## α-NaVO$_{3}$, ion: Na, by: vacancy, directions: 1
r²SCAN (on a learned potential's structures, which DFT didn't relax again where its forces were small, with any size correction from that potential's own relaxations) results
Na vacancy migration barrier: 0.56 eV